Computed values

Formula; Symmetry; Case; Functional; Remark; Substitution energy [eV]
cadmium diarsenide; #98; Re substituting for Cd, site fraction 1/8; optPBE-vdW; doubtful: it includes the strain energy of another functional's geometry; 3.37
VRuCoSi3; R3m; Pt substituting for Ru, 1 in 4; PET-OMAD-S (machine-learned potential); -; -0.83